[r2SCAN+U] Mo7P6O24 in P-1: rigidity modulus = 54 GPa, E-modulus = 142 GPa
[r2SCAN meta-GGA] PbGa2O4 in Ama2: magnetic moment per atom = 0.00 μ_B/atom
[HSE06 hybrid DFT] PtCs2Te2S in P1: calculated energy band gap = 1.84 eV
[r2SCAN meta-GGA] CaTiN2 in Pmmn, (010) surface: surface formation energy = 1.28 J/m²
[r2SCAN meta-GGA] CrAl2C2 in C2, (001) surface: surface formation energy = 1.57 J/m²
[r2SCAN meta-GGA] GaFe11Y in P4/nmm: mean surface energy of the equilibrium morphology = 1.39 J/m², surface area fraction of the dominant form on the equilibrium crystal shape = 54 %, flatness of the minimum-surface-energy crystal shape = 2.29, elongation ratio of the Wulff shape = 1, Wulff crystal sphericity = 0.80, formation energy of a 5-nanometer particle = 0.104 eV/atom
[r2SCAN (on a learned potential's structures, which DFT didn't relax again where its forces were small, with any size correction from that potential's own relaxations)] danburite (CaSi2B2O8), ion: O, by: vacancy, directions: 1: O vacancy migration barrier along the lowest-energy path = 2.37 eV
[r2SCAN meta-GGA] Mo4VTa in Cmmm: average energy of a set of vacancies = 3.88 eV
[r2SCAN meta-GGA] InGdBa35Ge15O4 in Pm: formation energy from the elements = -0.91 eV/atom
[r2SCAN meta-GGA] Al3Cu4(710) in Cmcm: surface formation energy = 1.41 J/m²
[r2SCAN+rVV10] Mg3ZnTe4 in P-43m: mass density = 4.20 g/cm^3, E_hull (compound itself excluded from the hull) = 15 meV per atom, crystal binding energy relative to isolated atoms = 3.02 eV/atom
[r2SCAN meta-GGA] AlInO3(011) in Pna2_1: surface formation energy = 1.13 J/m²